Calculated properties

The recoil ejection of Cl from the surface of Si(100)-(2×1), with one OH and one H on each dimer, and every OH on the same side of the row, then modified (OH replaced by Cl: 0.8 per nm²) (kick along the outward normal to the Cl atom, which has 1 Cl-Si bond to the surface and lies 0.14 Å below the highest atom, 1.18 nm² cell at 0 K) was studied in r2SCAN molecular dynamics (remark: this method missed its lab check on differences between elements' cohesive energies; from the kinematics of one elastic head-on hit from behind, so not a sputtering threshold), where its minimum He ion energy needed to transfer the threshold recoil energy equals 13.2 eV, its minimum Ne ion energy needed to transfer the threshold recoil energy equals 5.20 eV, its minimum Ar ion energy needed to transfer the threshold recoil energy equals 4.83 eV, its minimum Kr ion energy needed to transfer the threshold recoil energy equals 5.76 eV, its minimum Xe ion energy needed to transfer the threshold recoil energy equals 7.18 eV and its electron energy at which the maximum energy transfer T_max equals the threshold recoil energy equals 72.5 keV.